Computed values

monoclinic Co2 Ni3 Pt2 (C2/m); r2SCAN meta-GGA; lowest optical phonon frequency at Γ (imaginary shown as negative) 102.3 cm⁻¹
orthorhombic B2 Ir1 (Pmmn); PET-OMat-S (machine-learned potential); lowest optical phonon frequency at Γ (imaginary shown as negative) 76.75 cm⁻¹